Calculated properties

RhPt3Sb8 in R-3, (0001) surface, 3.7 Å film | DFT (PBEsol) | work function 4.55 eV
W2V in I4/mmm, Sn on the vanadium site (Sn_V), substitution level 1/9 | BEEF-vdW | density of states within about 0.4 eV of the Fermi level 0.634 states/eV per atom
silicon dioxide in C2/m, Ga on the Si site (Ga_Si) (site 2 of 3), substitution level 1/12 | HLE16 | net spin moment of the cell 1 μB | largest spin moment on one atom 0.225 μB
Mg5La2Si3 in P4mm | SCAN+rVV10 | density of states within about 0.4 eV of the Fermi level 0.383 states/eV per atom
geikielite (magnesium metatitanate) in R-3 | r²SCAN+rVV10 | computed widest gap near the Fermi level 4.061 eV | computed gap between filled and empty levels 4.061 eV; vs lab value: band gap 3.7 eV (geikielite)
V2TiZrN4 in R3m | DFT (LDA) (remark: doubtful: it includes the strain energy of another functional's geometry) | formation energy -1.72 eV per atom
Ti2Ru in I4/mmm, Ta substituting for Ti, 1 in 18 | DFT (PBEsol) | density of states within about 0.4 eV of the Fermi level 0.922 states/eV per atom
Al3Cu2Ba in Cmcm, Ni on the Cu site (Ni_Cu), substitution level 1/8 | r²SCAN+rVV10 | density of states within about 0.4 eV of the Fermi level 0.293 states/eV per atom